## W2MoGe2Si4 (Fmm2), vanadium replacing tungsten (next to 2 Ge and 8 Si), on 1 of 6 sublattice sites
optB88-vdW results
remark: doubtful: it includes the strain energy of another functional's geometry
substitution energy: -0.4 eV

## Ti2N2ClBr (R3m), sulfur replacing chlorine, on 1 of 4 sublattice sites
PBE+D3(BJ) results
substitution energy: 2.2 eV

## Hg2Zn4Se3Te3 (P3m1), bismuth replacing tellurium (site 2 of 3), on 1 of 9 sublattice sites
DFT (PBEsol) results
substitution energy: 1.4 eV

## PdSe2 (Pa-3), copper replacing palladium, on 1 of 8 sublattice sites
SevenNet-l3i5 (machine-learned potential) results
substitution energy: 0.4 eV

## Sn2S3Se (Ima2), phosphorus replacing selenium, on 1 of 4 sublattice sites
PBE+D3 results
remark: doubtful: it includes the strain energy of another functional's geometry
substitution energy: 1.9 eV

## TiSTe, chlorine replacing tellurium in a sheet, on 1 of 12 sublattice sites
DFT-LDA results
remark: doubtful: it includes the strain energy of another functional's geometry
substitution energy: -1.5 eV

## Li2CoCl4 (Cmmm), Fe substituting for Co, 1 in 4
DFT (PBEsol) results
remark: doubtful: the cells may be in different spin or electronic states, so their differences needn't come from the stated change
substitution energy: -0.6 eV

## Ag2O (P42/nnm), arsenic replacing oxygen, -1.6% biaxial strain in the (001) plane, 1/8 doping
MACE-MPA-0 (machine-learned potential) results
substitution energy: 1.2 eV

## full-Heusler Co2FeAl, manganese replacing iron, on 1 of 8 sublattice sites
DFT (PBEsol) results
substitution energy: -0.1 eV

## W3MoSe4Te4 (Pm), arsenic replacing tellurium (site 3 of 4), on 1 of 8 sublattice sites
rVV10 results
substitution energy: 0.5 eV

## SnGe2SiO8 (Cmm2), gallium replacing germanium (site 1 of 2), on 1 of 4 sublattice sites
MACE-MPA-0 (machine-learned potential) results
substitution energy: 0.2 eV

## SnGe4SeTe4 (Cm), bismuth replacing tellurium (site 1 of 4), on 1 of 12 sublattice sites
DFT-LDA results
remark: doubtful: it includes the strain energy of another functional's geometry
substitution energy: 0.9 eV

## GaP (P3m1), mercury replacing gallium, on 1 of 18 sublattice sites
DFT (r2SCAN) results
remark: doubtful: it includes the strain energy of another functional's geometry
substitution energy: 2.2 eV

## SnSi2CGe2 (P3m1), Bi substituting for Sn, 1 in 4
DFT (PBE) results
remark: doubtful: it includes the strain energy of another functional's geometry
substitution energy: 1.2 eV

## Sr2ZrSnO6 (I4/m), Bi substituting for Sr, 1 in 6
DFT (r2SCAN) results
remark: doubtful: it includes the strain energy of another functional's geometry
substitution energy: 6.7 eV

## Cd4Se3Te (Cm), bromine replacing selenium (site 2 of 3), on 1 of 12 sublattice sites
SevenNet-0 (machine-learned potential) results
substitution energy: -0.3 eV

## zinc-blende InSb (F-43m), germanium replacing antimony, on 1 of 16 sublattice sites
DFT (PBEsol) results
remark: doubtful
substitution energy: 0.6 eV

## ScInSi2O7 (C2), Sb substituting for Si, 1 in 6
DFT (PBE) results
remark: doubtful: it includes the strain energy of another functional's geometry
substitution energy: 6.5 eV

## W2MoC3 (P-6m2), phosphorus replacing carbon (next to 6 W), on 1 of 12 sublattice sites
PET-OMat-S (machine-learned potential) results
substitution energy: 1.4 eV

## TaCuS2 (P63mc), hafnium replacing tantalum, on 1 of 8 sublattice sites
DFT (PBE) results
substitution energy: -1.2 eV

## GeSi5 (C2/m), As substituting for Ge, 1 in 6
PET-MAD-S 1.6 (machine-learned potential) results
substitution energy: 0.1 eV

## rhombohedral perovskite CsGeBr3, aluminum replacing germanium, on 1 of 7 sublattice sites
DFT (PBEsol) results
substitution energy: -0.4 eV

## InGa2AlO6 (Cm), cobalt replacing gallium (site 1 of 2), on 1 of 6 sublattice sites
DFT (r2SCAN) results
remark: doubtful: it includes the strain energy of another functional's geometry
substitution energy: 2.7 eV

## NiFe (Cmmm), Cu substituting for Fe (site 1 of 2), 1 in 18
MACE-MPA-0 (machine-learned potential) results
substitution energy: 0.1 eV